Al5As7B2 [R3m, No. 160] / GGA-PBEsol / electron band mass 0.10 m0
Be2CdO4Zn [Pm, No. 6] / GGA-PBEsol / electron band mass 0.31 m0